First-principles data

crystal & theory & remark & result \\
\hline
isolated Cu adatom on Cu(111) with 0.25 ML O & r2SCAN+rVV10 & the added element's arrangement is assumed & d(ad–O), shortest, most stable site 1.85 angstrom; adatom z coordinate at its ground-state site, with the clean surface's topmost atom at z = 0 0.65 angstrom; Bader charge in the most favourable adsorption site 0.69 e; absolute value of the Hirshfeld-projected spin moment on the adatom, most stable site 0.00 Bohr magnetons \\
a single Mg adatom on bare α-quartz SiO2(0001), closed by siloxane bridges & r2SCAN+rVV10 & - & d(ad–O), shortest, most stable site 3.86 angstrom; adatom z coordinate at its ground-state site, with the clean surface's topmost atom at z = 0 3.36 angstrom; Bader charge in the most favourable adsorption site 0.05 e; absolute value of the Hirshfeld-projected spin moment on the adatom, most stable site 0.00 Bohr magnetons \\
lone Co ad-atom directly on MgO(100), with no layer in between & r2SCAN+rVV10 & - & nearest-neighbor O distance at the saddle point of the minimum-barrier hop 2.33 angstrom; height above the topmost atom of the clean surface at the saddle point of the lowest-barrier hop 1.90 angstrom; Bader charge at the saddle point for the most favorable hop -0.09 e; abs(ms) of the adatom from Hirshfeld partitioning, saddle point of the lowest-barrier hop 2.79 Bohr magnetons \\
one Ta adatom on O/TiN(111) (θ_O = 1 ML, O on the sites of the next N layer) & r2SCAN+rVV10 & an idealized termination & d(ad–O), shortest, most stable site 1.94 angstrom; adatom z coordinate at its ground-state site, with the clean surface's topmost atom at z = 0 1.00 angstrom; Bader charge in the most favourable adsorption site 1.64 e; absolute value of the Hirshfeld-projected spin moment on the adatom, most stable site 0.42 Bohr magnetons \\